Computed values

With r2SCAN, we obtain for a HgGa$_2$SiAs$_4$(100) slab (I$\bar{4}$) an ionization potential of 5.12 eV.
Calculations on NaLi2Ga9Sn3P12 (P3m1) with r2SCAN+rVV10 yield a ΔE$_f$ of -0.45 eV atom⁻¹.
Calculations on wurtzite-derived orthorhombic ZnSnN$_2$ (Pna2$_1$) (temperature: 300) with Boltzmann equation in r2SCAN+rVV10 yield an isotropically averaged lattice contribution to the thermal conductivity at 300 K (vdW-corrected r2SCAN) of 48.1 W/m-K, a worst-direction phonon thermal conductivity k$_{ph}$ at 300 K (Boltzmann transport, r2SCAN) of 47.23 W/m-K, a ratio of maximum to minimum directional lattice thermal conductivity at 300 K from the Boltzmann transport equation with the r2SCAN functional of 1.05, an average phonon broadening relative to mode frequency at 300 K from the BTE with the r2SCAN functional of 0.38 % and a relative coherence contribution to the lattice thermal conductivity at 300 K (BTE, r2SCAN) of 0.40 %.
With r2SCAN+U, we obtain for infinite-layer SrFeO$_2$ (P4/mmm) a density ρ of 5.25 g/cm³ and an energy above the convex hull of competing phases of 26 meV/atom.
With r2SCAN with the gap of HSE06, with independent particles, we obtain for LiCuFeSnS$_4$ (Pc) a film extinction coefficient at 193 nm of 1.18 and a 193 nm refractive index (RI) of the film of 2.32.
With r2SCAN+U, we obtain for Cs2MnSnO4 (Pca21) a shear modulus G of 18 GPa and a modulus of elasticity of 49 GPa.
With r2SCAN with the gap of HSE06, with independent particles, we obtain for ScHf$_2$Ir$_2$PtSnBiTe (Imm2) a film extinction coefficient at 365 nm of 2.46 and a 365 nm refractive index (RI) of the film of 3.94.
With HSE06 fit to orders, we obtain for LiFe2GaRh2O8 (P43212) (transition: Néel) (remark: from a doubtful fit) a HSE06 Weiss constant from a fit to ordered spin states of -57 K.
Calculations on Ta4ReRu (Cmmm) with r2SCAN yield a shear modulus G of 122 GPa and a modulus of elasticity of 317 GPa.
With r2SCAN, we obtain for the (013) surface of silver cobalt platinum oxide AgCoPtO$_4$ (Imma) (no spin) (remark: may be polar) a surface energy per unit area of 1.57 J/m².
With r2SCAN, with independent particles, we obtain for TiTa$_4$W$_4$Sn intermetallic (R3m) a film extinction coefficient at 248 nm of 3.13 and a 248 nm refractive index (RI) of the film of 2.77.
Calculations on the magnesium beryllium telluride MgBe$_3$Te$_4$ (Pmn2$_1$) with DD-r2SCANH with spin-orbit coupling yield a DD-r²SCANH direct–fundamental gap difference E$_g$,dir − E$_g$ of 0.00 eV.
Calculations on InBi intermetallic (P4/nmm) with r2SCAN+rVV10 yield a bulk modulus B$_0$ of 36 GPa.
With HSE06, we obtain for Ta2Co2InSb (P-4m2) (temperature: 300) a κ$_{ph}$ at 300 K along the most thermally conductive direction, from the BTE at the HSE06 level of 19.74 W/m-K, an isotopically pure mean κ$_L$ at 300 K (HSE06, BTE) of 19.32 W/m-K, a four-phonon scattering rate normalized to the total rate for heat-carrying phonons at 300 K (BTE at the HSE06 level) of 3.6 %, a κ-weighted median phonon MFP (HSE06, BTE, 300 K) of 49.0 nm, a κ$_L$ along a at 300 K (HSE06, BTE) of 19.74 W/m-K and a lattice thermal conductivity κ$_b$ at 300 K from HSE06 BTE calculations of 19.74 W/m-K.
With r2SCANh, we obtain for BaNbO$_2$N (Pmc2$_1$) a calculated direct band gap of 2.79 eV and a density ρ of 6.39 g/cm³.
Calculations on the hafnium beryllium carbide Hf$_3$Be$_4$C$_5$ (R$\bar{3}$m) with PBEsol yield a bulk modulus B$_0$ of 230 GPa.